{"formula": "gaseous CH3", "case": "name: methyl radical", "xc": "PBE0-D3(BJ)//ωB97X-D3(BJ)", "remark": "not checked against measurements", "IE_v [eV]": 9.96, "vertical detachment energy of the anion [eV]": 0.26}
{"formula": "gaseous Mo(Me-amd)2", "case": "name: bis(N,N'-dimethylacetamidinato)molybdenum", "xc": "PBE0-D3(BJ)//ωB97X-D3(BJ)", "remark": "not checked against measurements", "IE_v [eV]": 5.69, "AIE [eV]": 5.38}
{"formula": "gaseous YBr2", "case": "name: yttrium dibromide", "xc": "CCSD(T)//ωB97X-D3(BJ)", "remark": "not checked against measurements", "IE_v [eV]": 6.67, "AIE [eV]": 6.61, "EA (vertical) [eV]": 1.62, "adiabatic electron affinity (AEA) [eV]": 1.76, "vertical detachment energy of the anion [eV]": 1.78}
{"formula": "gaseous Nb(SH)3", "case": "name: tris(sulfanyl)niobium", "xc": "B2GP-PLYP-D3(BJ)//ωB97X-D3(BJ)", "remark": "not checked against measurements; the neutral has a lower form", "IE_v [eV]": 7.67, "AIE [eV]": 7.22, "EA (vertical) [eV]": 1.19, "adiabatic electron affinity (rearranged anion) [eV]": 3.29}
{"formula": "gaseous SnMe3(Me-amd)", "case": "name: (N,N'-dimethylacetamidinato)trimethyltin", "xc": "r²SCAN-D4//ωB97X-D3(BJ)", "remark": "not checked against measurements", "IE_v [eV]": 7.23, "AIE [eV]": 6.91}
{"formula": "gaseous GaI3", "case": "name: gallium triiodide", "xc": "CCSD(T)//ωB97X-D3(BJ)", "IE_v [eV]": 9.55}
{"formula": "gaseous SnMe(vinyl)", "case": "name: methyl(vinyl)tin", "xc": "B2GP-PLYP-D3(BJ)//ωB97X-D3(BJ)", "remark": "not checked against measurements", "IE_v [eV]": 8.05, "AIE [eV]": 7.69, "EA (vertical) [eV]": 0.70, "adiabatic electron affinity (AEA) [eV]": 0.84, "vertical detachment energy of the anion [eV]": 0.87}
{"formula": "gaseous RhHF2", "case": "name: difluorohydridorhodium", "xc": "ωB97M-V//ωB97X-D3(BJ)", "remark": "not checked against measurements", "IE_v [eV]": 10.95, "AIE [eV]": 10.78, "EA (vertical) [eV]": 2.70, "adiabatic electron affinity (AEA) [eV]": 3.00, "vertical detachment energy of the anion [eV]": 3.26}